First-principles data

Task: estimate the HSE result for a neutral Al-on-Ti antisite (14-fold site) in Ti6Al2P [P-62m] (54-atom cell).
Answer: D(E) averaged from about 0.4 eV below to about 0.4 eV above EF 0.543 states/eV per atom

Q: What does GGA-PBEsol give for orthorhombic HfPdSb [Pnma, #62]?
A: The D(E) averaged from about 0.4 eV below to about 0.4 eV above EF is 0.424 states/eV per atom.

Q: What does rev-vdW-DF2 give for triclinic Rb2AgPS4 (100) [P-1, #2] (11.5 Å thick) (remark: doubtful: it includes the strain energy of another functional's geometry)?
A: The surface energy per unit area is 0.32 J/m².

Task: estimate the GGA-PBEsol result for the point defect Ge_Ga (site 1 of 2) in tetragonal Mn5ZnGa4 [P4/mmm, #123] (Ge doping level: 12.5%).
Answer: unit-cell parameter a 2.674 Å, unit cell dimension c 17.79 Å, mean distance between the dopant and its 12 nearest neighbours 2.617 Å and relative variation of the volume per atom 0.205 %

Q: What does MACE-MPA-0 (machine-learned potential) give for Pd substituting for Cu in Ca3Cu2Al7 [C2/m] (1 in 6)?
A: The substitutional energy is -1.22 eV.

Q: What does GGA-PBEsol give for K2IrBr6 [Fm-3m]?
A: The D(E) averaged from about 0.2 eV below to about 0.2 eV above EF is 0.817 states/eV per atom, the VRH shear modulus G is 5.21 GPa, the Young's modulus (Voigt–Reuss–Hill average) is 14.17 GPa, the elastic stiffness coefficient c11 is 19.17 GPa, the elastic stiffness coefficient c12 is 15.68 GPa and the elastic stiffness coefficient c44 is 10.39 GPa.

Q: What does GGA-PBEsol give for the point defect Be_Sn in trigonal IrSn [P-3m1, #164] (1 in every 18 substituted)?
A: The substitutional energy is 1.22 eV.

Q: What does r²SCAN give for monoclinic Hg5SeTe4 [Cm, #8]?
A: The V/N is 34.3 Å^3/atom.

Task: estimate the HSE result for tetragonal Pt5Zn4Ga (101) [P4/mmm, #123] (8.4 Å thick) (remark: doubtful: it includes the strain energy of another functional's geometry).
Answer: surface energy per unit area 1.68 J/m²

Task: estimate the HSE result for the (11-20) surface of Y3N2 [R-3m] (3.5 Å film).
Answer: D(E) averaged from about 0.2 eV below to about 0.2 eV above EF 0.676 states/eV per atom

Task: estimate the HSE result for the (110) surface of Zr8C3N2 [C2/m] (16.7 Å film).
Answer: D(E) averaged from about 0.2 eV below to about 0.2 eV above EF 0.437 states/eV per atom

Task: estimate the PET-OMat-S (machine-learned potential) result for BaPd5Au7 [Imm2].
Answer: VRH shear modulus G 29.57 GPa, Young's modulus (Voigt–Reuss–Hill average) 81.12 GPa and Poisson's ratio from the Hill-averaged bulk and shear moduli 0.371

Task: estimate the HSE result for the point defect As_Te (site 3 of 8) in monoclinic MgCd7Te8 [Cm, #8] (1 in every 24 substituted) (remark: doubtful: it includes the strain energy of another functional's geometry).
Answer: substitutional energy 1.97 eV

Q: What does AM05 give for the point defect Sc_Ta (site 1 of 2) in tetragonal TiTa2NbC4 [P4mm, #99] (1 in every 8 substituted) (remark: doubtful: it includes the strain energy of another functional's geometry)?
A: The substitutional energy is -0.34 eV.

Task: estimate the BEEF-vdW result for a neutral Pb vacancy (3-fold site) in PbZnS2 [P3m1] (32-atom cell, from the pure elements) (remark: doubtful: it includes the strain energy of another functional's geometry).
Answer: defect formation enthalpy ΔHf 2.81 eV

Task: estimate the WC result for the (100) surface of BaCdAsF [P4/nmm] (6.6 Å film).
Answer: valence band maximum below the vacuum level 3.40 eV